DFT results

DFT-r2SCAN gives an O vacancy (charge +2) in amorphous GaZnO_x (Ga/Zn = 1/1) (remark: not checked against measurements; a learned potential made the glass; with the core hole its sign may differ; most sites include a lasting rearrangement of the glass) a 1σ spread of the initial-state O 1s core-level shift over 36 defect sites, each averaged over all O within 4 Å of the defect, referenced to the same atoms without the defect of 0.14 eV.